At the MACE-MPA-0 (machine-learned potential) level, ScGaAl2O6 in No. 146 shows a Debye temperature ΘD from the average sound velocity of 738.4 K.
At the DFT (PBE) level, HfMoCN in P3m1 shows a Debye temperature ΘD from the average sound velocity of 572.2 K.
At the PET-OMat-S+D3(BJ) (machine-learned potential) level, InAl2As2Sb in No. 44 shows a Debye temperature ΘD from the average sound velocity of 275.3 K.
According to DFT (PBE), TiPtSi2 in No. 26 has a Debye temperature ΘD from the average sound velocity of 291.0 K.
At the rigid-ion Morse (force field) level, BaSr2Zr2SnO9 in Cmmm shows a Debye temperature ΘD from the average sound velocity of 555.8 K.
According to DFT (PBE), SbPbAsO6 in P312 has a Debye temperature ΘD from the average sound velocity of 367.3 K.
According to PET-MAD-S 1.6 (machine-learned potential), Sn2SeS3 in R-3m has a Debye temperature ΘD from the average sound velocity of 271.8 K.
At the SevenNet-l3i5+D3(BJ) (machine-learned potential) level, BaSrZrTiO6 in F-43m shows a Debye temperature ΘD from the average sound velocity of 555.2 K.
According to DFT (PBE), Co2CdSi in No. 123 has a Debye temperature ΘD from the average sound velocity of 428.2 K.
According to DFT (PBE), BaSrTiSnO6 in Pmmm has a Debye temperature ΘD from the average sound velocity of 544.3 K.
According to MACE-MPA-0+D3(BJ) (machine-learned potential), Ag2ZnSiSO3 in Pc has a Debye temperature ΘD from the average sound velocity of 242.6 K.
At the MACE-MPA-0 (machine-learned potential) level, ScBS2O in No. 9 shows a Debye temperature ΘD from the average sound velocity of 510.6 K.
At the PET-MAD-S 1.6 (machine-learned potential) level, MgZnH3F in Cm shows a Debye temperature ΘD from the average sound velocity of 480.5 K.
According to DFT (PBE), BaSr2Ti2SnO9 in No. 156 has a Debye temperature ΘD from the average sound velocity of 577.1 K.
According to PET-OMat-S (machine-learned potential), WPO5 in P4/nmm has a Debye temperature ΘD from the average sound velocity of 545.2 K.
At the SevenNet-0 (machine-learned potential) level, Al2SnO5 in No. 63 shows a Debye temperature ΘD from the average sound velocity of 589.1 K.
At the GFN1-xTB (tight binding) level, HfGeSi4N8 in No. 6 shows a Debye temperature ΘD from the average sound velocity of 433.8 K.
According to DFT (PBEsol), beta-Sn3N4 has a Debye temperature ΘD from the average sound velocity of 303.7 K.
According to PET-OMAD-S (machine-learned potential), Tl2ZnI3Cl in P21 has a Debye temperature ΘD from the average sound velocity of 89.26 K.
At the DFT (PBE) level, RhNiAl2 in No. 123 shows a Debye temperature ΘD from the average sound velocity of 475.6 K.
According to PET-OMAD-S (machine-learned potential), Ru2AlGe in No. 123 has a Debye temperature ΘD from the average sound velocity of 454.2 K.
According to TPSS, Na2BrCl in P4/mmm has a Debye temperature ΘD from the average sound velocity of 254.4 K.
According to DFT (PBEsol), Mo6C5 in No. 12 has a Debye temperature ΘD from the average sound velocity of 569.1 K.
At the MACE-MPA-0 (machine-learned potential) level, Ti2PdNiSi2 in Pmc21 shows a Debye temperature ΘD from the average sound velocity of 491.1 K.